Simulation summary

ZnAl2Te4 [I-4, No. 82] was studied in DFT (r2SCAN), where its electron effective mass in the lightest direction equals 0.29 m0, its heaviest principal electron mass equals 0.33 m0, its DOS effective mass of electrons mde equals 0.626 m0, its energy separation to the next conduction band at the CBM equals 0.33 eV, its hole effective mass in the lightest direction equals 0.71 m0 and its highest hole effective mass in any crystal direction equals 0.716 m0.
Within DFT (r2SCAN), NaPSe2 [Pm, No. 6] is found to have an electron effective mass in the lightest direction of 0.10 m0, a heaviest principal electron mass of 0.83 m0, a DOS effective mass of electrons mde of 0.20 m0, an energy separation to the next conduction band at the CBM of 2.27 eV, a closest approach in energy of the next band to the lowest conduction band in the vicinity of the CBM of 2.17 eV and a hole effective mass in the lightest direction of 0.16 m0.
Cu2ZrSeS2 [Pmma, No. 51] was studied in DFT (r2SCAN), where its electron effective mass in the lightest direction equals 0.38 m0, its heaviest principal electron mass equals 0.56 m0, its DOS effective mass of electrons mde equals 0.49 m0, its energy separation to the next conduction band at the CBM equals 0.27 eV, its closest approach in energy of the next band to the lowest conduction band in the vicinity of the CBM equals 0.14 eV and its splitting between the spin-up and spin-down conduction band minima equals 0.00 eV.
Within DFT-PBE, Bi2CdS4 [Fd-3m, No. 227] is found to have an electron effective mass in the lightest direction of 0.184 m0, a heaviest principal electron mass of 0.184 m0, a DOS effective mass of electrons mde of 0.176 m0, an energy separation to the next conduction band at the CBM of 1.21 eV, a hole effective mass in the lightest direction of 1.086 m0 and a highest hole effective mass in any crystal direction of 1.086 m0.
Tl4OBr2 [P21/m, No. 11] was studied in DFT (r2SCAN), where its electron effective mass in the lightest direction equals 0.17 m0, its heaviest principal electron mass equals 0.40 m0, its DOS effective mass of electrons mde equals 0.28 m0, its energy separation to the next conduction band at the CBM equals 0.54 eV, its closest approach in energy of the next band to the lowest conduction band in the vicinity of the CBM equals 0.40 eV and its splitting between the spin-up and spin-down conduction band minima equals 0.00 eV.
NaLiBa2Sb2 [Pmma] was studied in r2SCAN+rVV10, where its electron effective mass in the lightest direction equals 0.29 m0, its heaviest principal electron mass equals 0.57 m0, its DOS effective mass of electrons mde equals 0.76 m0, its energy separation to the next conduction band at the CBM equals 0.34 eV, its closest approach in energy of the next band to the lowest conduction band in the vicinity of the CBM equals 0.03 eV and its hole effective mass in the lightest direction equals 0.14 m0.
KCuSn4Te5 [I-4, No. 82] was studied in DFT (r2SCAN), where its electron effective mass in the lightest direction equals 0.13 m0, its heaviest principal electron mass equals 0.65 m0, its DOS effective mass of electrons mde equals 1.67 m0, its energy separation to the next conduction band at the CBM equals 0.20 eV, its closest approach in energy of the next band to the lowest conduction band in the vicinity of the CBM equals 0.03 eV and its hole effective mass in the lightest direction equals 0.15 m0.
Ba3Pb5S8 [R3m, No. 160] was studied in DFT (r2SCAN), where its electron effective mass in the lightest direction equals 0.40 m0, its heaviest principal electron mass equals 0.41 m0, its DOS effective mass of electrons mde equals 0.36 m0, its energy separation to the next conduction band at the CBM equals 0.20 eV, its closest approach in energy of the next band to the lowest conduction band in the vicinity of the CBM equals 0.15 eV and its splitting between the spin-up and spin-down conduction band minima equals 0.00 eV.